Calculated properties

K₂ClBr (R3̄m), (0001) biaxial strain, ε = +1% / DFT-LDA / electron effective mass m* 0.38 m₀
Zn₂Sn₃O₈ (C2/m) / PBE+D3(BJ) / electron effective mass m* 0.20 m₀